- Al2In3NSb4 in R3m, in the unit cell of In3Al2NAs4: PBE (remark: doubtful) DOS within ~0.2 eV of EF 0.120 states/eV per atom